Simulation summary

crystal & symmetry & case & method & remark & result \\
\hline
RuAl & Pm-3m & S on Ru's site & r2SCAN meta-GGA & not checked against measurements & E_f − E_f,min for S sites, Ru-rich limit bounded by zero native defect formation energy 2.13 eV; E_f − E_f,min for S sites, Al-rich limit bounded by zero native defect formation energy 0.23 eV; formation energy relative to the most stable S site, at the midpoint of the chemical potential range 1.18 eV \\
gold & Fm-3m, #225 & off-center substitutional S at the Au site & RPBE & not checked against measurements & site energy of S relative to its most favourable site, E_f − E_f,min 0.00 eV \\